crystal & symmetry & case & method & remark & result \\
\hline
reaction CHCCHC* → 2 CHC* on Ni/Si-terminated NiSi(010) (axes b < a < c) & - & - & harmonic transition-state theory on RPBE//rev-vdW-DF2 & the surface itself rearranges & log₁₀ of the forward rate constant k_f (s⁻¹) at 200 °C 0.4; log₁₀ of the forward rate constant k_f (s⁻¹) at 300 °C 2.7; log₁₀ of the forward rate constant k_f (s⁻¹) at 400 °C 4.4; lg(k_rev/s⁻¹) at 300 °C, site-normalised, unit coverages 5.3 \\
Ge4SeS3 & P-1 & W on Ge's site, an ordered alloy, on the 2i site with 3 S neighbours at a mean 2.44 Å, with the pure elements as reservoirs & r2SCAN+rVV10 with HSE06 band edges & not checked against measurements & midgap formation energy 1.81 eV; preferred defect charge q with the electron chemical potential at mid-gap 0.00 e \\
the reaction Al(CH3)3* + MoF6* → Al(CH3)3F* + MoF5* on Mo(111) & - & - & harmonic transition-state theory on r2SCAN+rVV10//rev-vdW-DF2 & the same calculation in rev-vdW-DF2 missed its lab check on barriers; the path may rise further; only an estimate, as no saddle converged; further bonds break past the saddle & lg(k_rev/s⁻¹) at 300 °C, site-normalised, unit coverages 1.1 \\
monoclinic hafnium oxide & No. 14 & Si–vacancy defect pair (Si_Hf–V_O), on O bonded to 3 Hf at 2.08 Å on average, magnetization 0 μB per cell at charge 0 and 1 μB per cell at charge -1 & DD-r2SCAN & one vibration describes it poorly; such values missed their lab check & Huang-Rhys parameter for charge state 0, from the relaxed geometry of charge state -1 23; energy of the effective phonon mode at charge 0, 1D configuration coordinate for the 0/-1 transition 50 meV; Huang-Rhys parameter for charge state -1, from the relaxed geometry of charge state 0 55; energy of the effective phonon mode at charge -1, 1D configuration coordinate for the 0/-1 transition 26 meV \\
short-circuited TaN(111)/Hf0.5Zr0.5O2(001)/TaN(111) capacitor with a polar Pca2_1 film and Ta-terminated electrodes & - & 8 cation planes thick, ordered alloy, rock-salt TaN strained to fit the film, abrupt single-domain model, polarization counted from cubic fluorite, with 1/2 O removed and 1/2 N added for each outermost cation at its top interface, at the top electrode & LDA on r2SCAN+rVV10 geometries & the same calculation in r2SCAN+rVV10 missed its lab check; an electrode reconstructed; a band edge is near the Fermi level in r2SCAN+rVV10, so carriers may spill into the film; electrons in the film probably pin an interface's barrier; includes any change in the interface's bonding & ferroelectric modulation of the electron barrier height (polarisation away from minus towards the electrode) 0.94 eV \\
bare, unpassivated (-111) surface of the monoclinic polymorph of ZrO2 & - & surface Zr atom (bonded to 6 O, and to O of the adsorbate; 1.1 Å below the adsorbate-free surface's top heavy atom) beside intact adsorbed SiMe3(OMe), adsorption density 0.75 nm⁻² & PBEsol ΔSCF on r2SCAN+rVV10 geometries & its lab check passed, but had no case like this; its calibration, in a metal, may not carry over; at best metastable, as a reacted form is lower; less sure for a transition metal in a compound & E_B(Zr 3d5/2) (adsorbate-free surface E_vac = 0, calibrated to one experimental line) 186.68 eV \\
Cu & Fm-3m & ordered alloy with Mo on 1 of 16 Cu sites, neutral Cu15Mo cell of symmetry Im-3m, in tension along [110], other stresses relaxed & RPBE & - & true tensile stress σ at ε = 10% 3.10 GPa \\
α-alumina & No. 167 & Si–Zn defect pair (Si_Al–Zn_Al), charge +1, spin 1/2, about C1 symmetry, nucleus: O with 3 Al at 1.87 to 1.94 Å and 1 Zn at 2.06 Å, 2.56 Å from the atom with the most spin & PBEsol on HSE06 geometries & - & isotropic part of the ¹⁷O hyperfine tensor -17.7 MHz; ¹⁷O anisotropic hfi parameter (A∥ − a)/2 -26.3 MHz; ¹⁷O nuclear quadrupole coupling e²Qq/h -3.00 MHz; local spin population from Voronoi analysis 0.163 electrons \\
zinc-blende InP & F-43m & Rh on In's site, net spin 2 μB at charge 0 and 3 μB at charge -1 & r2SCAN & the spin is unsure; such values missed their lab check & relaxation energy in charge state 0, from the equilibrium geometry of charge state -1 0.14 eV; Huang-Rhys parameter for charge state 0, from the relaxed geometry of charge state -1 9.1; energy of the effective phonon mode at charge 0, 1D configuration coordinate for the 0/-1 transition 14 meV; relaxation energy in charge state -1, from the equilibrium geometry of charge state 0 0.15 eV; Huang-Rhys parameter for charge state -1, from the relaxed geometry of charge state 0 9.4; energy of the effective phonon mode at charge -1, 1D configuration coordinate for the 0/-1 transition 14 meV \\
Zn2SnO4 (P4122) containing 7.7×10²⁰ cm⁻³ substitutional W on Sn sites (6.25% site fraction) & - & periodically repeated neutral dopants, lattice constants fixed at the undoped r2SCAN values, no SOC & LAK on r2SCAN geometries & not checked against measurements; dopant states pin the Fermi level, so the carrier count is an estimate & computed average majority-spin in-gap impurity band energy relative to the VBM 2.09 eV; computed low-energy edge of the spin-majority impurity band (IB) in the forbidden gap, measured from the VB top 2.07 eV; computed in-gap impurity band (IB) upper edge for majority spin (VBM = 0) 2.10 eV; fractional occupancy f of the majority-spin impurity band within the gap 100 %; W character of the majority-spin in-gap impurity band 68 %; weight of the majority-spin in-gap impurity band on the neighbors of W 18 % \\
interstitial hydrogen near the interfaces of SiO2 with the two polar faces of 4H-SiC (model 3) & - & 4.9 Å from interface 1 into the 4H-SiC, Si-face (0001) 4H-SiC in contact with SiO2, 1×C + 1×Si bonds for Q = +1, 3×Si bonds for Q = -1 & HSE06 & one site in one model; a metastable level; this method missed its lab check & (0/-1) charge transition level above the a-SiO2 VBM 3.69 eV; conduction band minimum of amorphous SiO2 minus the (0/-1) charge transition level 3.78 eV \\
wurtzite aluminum nitride & - & O–Zr defect pair (O_N–Zr_Al), charge -1, spin 1/2, about Cs symmetry, nucleus: Al with 3 N at 1.93 to 1.96 Å, 2.7 Å from the atom with the most spin & PBEsol on HSE06 geometries & - & e²qQ/h of ²⁷Al -9.12 MHz; local spin population from Voronoi analysis 0.100 electrons \\
wurtzite beryllium oxide & No. 186 & Ti–vacancy defect pair (Ti_Be–V_Be), ground-state configuration along the migration path & PBEsol & a rival form or path lies close; not checked against measurements & V_rel (q = 0) 8.1 Å3 \\
*SiH4 → *SiH3 + *H on Ru(10-15) predosed with oxygen to 8.9 atoms nm⁻² & - & supercell area of 1.35 nm² & RPBE//rev-vdW-DF2 & the layer rearranges into a higher form than its reference, and a lower one may exist; it may split as it lands; the search may have missed a lower arrangement of the layer; the saddle is mainly another motion than the bond's breaking & forward activation barrier from the adsorbed reactant 0.15 eV \\
4H-silicon carbide & - & Sc–vacancy defect pair (Sc_Si–V_C), 4H polytype, charge -2, spin 1/2, on the hexagonal site of C and the quasi-cubic site of Si, about Cs symmetry, nucleus: Si with 4 C at 1.87 to 1.89 Å, 5.83 Å from the atom with the most spin, mean of 2 alike & HSE06 & rough, as it's sensitive to the k-mesh; the isotropic part lacks core polarization & ²⁹Si principal hyperfine coupling constant (smallest in magnitude) -9.14 MHz; ²⁹Si hyperfine parameter A_2 (principal values ordered by magnitude) -9.23 MHz; largest-magnitude principal value of the ²⁹Si hyperfine tensor -10.3 MHz \\
indium gallium zinc oxide & No. 160 & N incorporated on the O sublattice (N_O), 1 × 10²⁰ cm⁻³ defects of charge -1 on oxygen sites surrounded by 3 Ga and 1 Zn, ordered structural model, phonon scattering by carriers ignored & PBEsol (partly with r2SCAN force constants) + T-matrix and Boltzmann transport & the same calculation in r2SCAN missed its lab check on dopants that give free carriers; the real, disordered material conducts heat much less well & mean phonon-defect scattering rate at 1.5 THz (mass perturbation only) 0.00043 ns⁻¹ \\
Al_Zr substitution in the TiN(001)/amorphous ZrO2/TiN(001) sandwich containing 5.2 extra O per nm² & - & interface #1, 2.5 Å from the electrode's outermost atomic layer, first shell of 1 N and 6 O, 8.6×10¹³/cm² & LAK & one site in one model; includes a wider rearrangement of the stack; only its sign was checked against measurements & electron injection barrier shift (positive = EWF increase) 0.18 eV \\
rutile TiO2 with 2 Al_Ti and 1 V_O per 8-f.u. cell & - & (110) film commensurately strained to a MoO2 substrate, minimum-energy configuration among those examined, P1, ideal rutile axes ordered a ≤ b & PBEsol & not checked against measurements; the film keeps a shear from its dopants' order & cell parameter a 4.721 Å; length of lattice vector b 4.730 Å; c-axis lattice constant 2.774 Å \\
interstitial Ir in amorphous La2O3 & - & charge state q = -1, lowest-energy site per supercell, averaged over supercells & r2SCAN & a learned potential made the glass; charge or spin leaves the guest in some cells; an electronic state is unsure & Bader charge of Ir -0.24 e; total magnetization 0.0 Bohr magnetons \\
free-standing (110)-cut membrane of rutile-structured TiO2 (P42/mnm) comprising 6 cationic layers & - & bare 2×1 supercell of 38 Å² with 2 Dy substituting for Ti and 1 O vacancy, dopants in cation layer 2 from the surface & r2SCAN+rVV10 & this method missed its lab check & segregation energy per Dy atom from the film center, negative if favored -0.233 eV per Dy \\
bilayer of GaSe-type Ga2SSe (Se-Ga-Ga-S from the bottom) on ZrS2 in AbC AccA stacking & - & site order bottom to top, uppercase = anion, coherently strained layers & r2SCAN+rVV10 & not checked against measurements & VBM relative to the vacuum level above (at 0.21 of the way from Γ to K) -6.272 eV; wavefunction weight on layer 1 from the bottom at the valence band edge E_v 9 %; wavefunction weight on layer 2 from the bottom at the valence band edge E_v 91 %; CBM energy at the M point referenced to the top-surface vacuum level -5.451 eV; contribution of layer 1 from the bottom to the conduction band minimum 99 %; contribution of layer 2 from the bottom to the conduction band minimum 1 % \\
amorphous In-Ga-Zn oxide (In:Ga:Zn = 1:3:2) & - & O atom (bonded to 1 In, 1 Ga and 1 Zn; 3.56 Å from the defect) at an O vacancy (charge 0; the missing O was bonded to 2 Ga and 1 Zn; nearest metals Ga at 1.7 Å, Ga at 1.7 Å, Zn at 2.8 Å, Ga at 3.2 Å and Ga at 3.3 Å) & r2SCAN & not checked against measurements; a learned potential made the glass; with the core hole its sign may differ & O 1s binding energy shift without final-state effects, relative to the O average in the defect-free film -0.75 eV; change in the atom's initial-state O 1s binding energy on introducing the defect 0.06 eV \\
solution-phase oxidation of the Ge-Ge linkage of Ge(GeH3)(SiH3)(OH)-GeH3 (a molecular cluster representing SiGe) by CH3C(O)OOH in water & - & 3 additional explicit water molecules, 1 M etchant, single-step oxidation & PBE0-D3(BJ)/SMD//B3LYP-D4 & this method missed its lab check; the change with temperature is unreliable; ωB97M-V's barriers for Ge and SiGe are far above those from measured etch rates & base-10 logarithm of the per-bond Eyring rate in s⁻¹ at 80 °C and an etchant concentration of 1 mol L⁻¹ -4.6 \\
the reaction NiCp(NO)* → Ni(cyclo[CCHCHCHCH])(NO)* + H* on Si-terminated NiSi2(111) precovered with 15.6 Si per nm² & - & 1.15 nm² cell & rev-vdW-DF2 & the surface itself rearranges & breaking C-H bond distance at the TS 1.68 Å; abs(ν_imag) at the TS, rigid slab 1085 1/cm; net Bader charge of the adsorbate at the transition state -2.49 e; ΔE_ZPE‡ for the forward reaction -0.20 eV \\
dissociation of adsorbed CHNH into CNH* and H* on Al-terminated NiAl(100) & - & - & rev-vdW-DF2 & not checked against measurements & ΔE_rxn (species adsorbed separately) 0.52 eV \\
a-InZnO (In:Zn = 1:5) & - & O atom (neighbours Zn at 1.97 Å (which has 4 O), Zn at 2.01 Å (5 O), Zn at 2.01 Å (4 O), In at 2.21 Å (5 O)), defect-free, melt-quenched sample 4, broadened by 1 eV, energy scale aligned to the experimental peak of ZnO & LAK with a full core hole on r2SCAN geometries & not checked against measurements; a learned potential made the glass & oxygen K-edge photoabsorption cross section at peak 1 of 4 0.82 Mb; O K-edge XANES peak height (absolute cross section, 2nd of 4 peaks) 0.83 Mb; O K-edge absorption cross section at the 3rd of 4 peaks 0.64 Mb; O K-edge NEXAFS peak height (absolute cross section, 4th of 4 peaks) 0.48 Mb \\
AuAl2 & Fm-3m & W migration by the vacancy mechanism, on Al's site, paired with a vacancy of Al & r2SCAN & - & Bader charge on W in the most stable configuration -0.83 e; magnetic moment of the tungsten atom in the minimum-energy configuration 0 Bohr magnetons; ground-state relaxation volume -2.5 Å3; nearest tungsten-aluminum separation in the lowest-energy state 2.66 Å; nearest tungsten-gold separation in the lowest-energy state 2.99 Å \\
Ti-doped Σ9 (114)[1-10] symmetric tilt grain boundary in fcc Rh & - & substitutional at Rh site, 3.26 solute atoms/nm² & r2SCAN + Landauer transport & this method missed its lab check on pure metals' clean boundaries; may not be converged & change in specific resistance relative to the clean grain boundary 0.141 fΩ m²; RA 0.550 fΩ m²; 1 − T̄ (T̄ = mean electron transmission probability) 56.6 %; Landauer G/A 1.028 ×10¹⁵ S/m² \\
Pb2ZrTiO6 & R3m & Pt on Pb's site, on the 3a site with 9 O neighbours at a mean 2.77 Å & r2SCAN & the spin is unsure & number of unpaired electrons in the +4 charge state 2; number of unpaired electrons in the +3 charge state 1; number of unpaired electrons in the +2 charge state 0.0; number of unpaired electrons in the 0 charge state 0.0; m_loc(Pt), q = +4, PAW-sphere projection 0.62 Bohr magnetons; m_loc(Pt), q = +3, PAW-sphere projection 0.36 Bohr magnetons \\
Ta_Al at the Σ5 (310)[001] STGB of CsCl-type RhAl & - & solute on the Al site 1.3 Å away from the interface plane, boundary area of 0.84 nm² per solute atom & r2SCAN & not checked against measurements & energy change on moving the solute from a substitutional site in bulk RhAl to the segregation site -0.23 eV \\
amorphous sp²-bonded BN & - & reaction B-N + HCl → B-Cl + H-N of one molecule with one B-N bond, at one 1.45 Å bond picked for a low transition state, with the attacked B bonded to 3 N, and the leaving N to 3 B at angles of 112° and 115° to the bond & r2SCAN+rVV10 & not checked against measurements; the glass is a bond-switching model & pre-reaction complex (PRC) formation energy from the free gas molecule and the empty glass host -0.49 eV \\
W$_{2}$C & P$\bar{3}$1m & substitutional Mn impurity at the C site, the lowest of the inequivalent sites & r2SCAN & not checked against measurements & heat of solution of manganese (references: bulk Mn, diamond-phase carbon) 3.90 eV \\